Calculated properties

compound  case  theory  remark  N 1s core-level shift (CLS) from the N site with 2 C and one Si as nearest neighbors in an isolated DMATMS molecule [eV]
F-terminated Si(100)-(2×1) (one F per dimer atom)  N atom (bonded to 2 C and Si, and to Si of the surface) of intact adsorbed SiMe3(NMe2), coverage 0.85 per nm²  HSE06 ΔSCF on r2SCAN+rVV10 geometries  not checked against measurements  2.52